First-principles data

Within PBEsol, Zn$_{11}$Ca (#141) is found to have a modulus of elasticity in shear of 52 GPa and an E-modulus of 130 GPa.

Within r²SCAN+rVV10, Na$_2$SnO$_6$H$_6$ (#147) is found to have a modulus of elasticity in shear of 24 GPa and an E-modulus of 59 GPa.

Within r2SCAN, FeDySi (#129) is found to have a modulus of elasticity in shear of 49 GPa and an E-modulus of 126 GPa.

Within r²SCAN+rVV10, IrPb$_{15}$K$_8$Cs$_8$Cl$_{48}$ (#1) is found to have a modulus of elasticity in shear of 8 GPa and an E-modulus of 21 GPa.

Within r²SCAN+rVV10, PrRhBr (P-3m1) is found to have a modulus of elasticity in shear of 16 GPa and an E-modulus of 42 GPa.

Within r2SCAN, NiFe$_{47}$Ge$_{16}$ (#139) is found to have a modulus of elasticity in shear of 73 GPa and an E-modulus of 191 GPa.

Gd$_2$OSe$_2$ (#62) was studied in r2SCAN, where its modulus of elasticity in shear equals 31 GPa and its E-modulus equals 82 GPa.

Within r2SCAN, HgTl$_2$SiTe$_4$ (#121) is found to have a modulus of elasticity in shear of 11 GPa and an E-modulus of 28 GPa.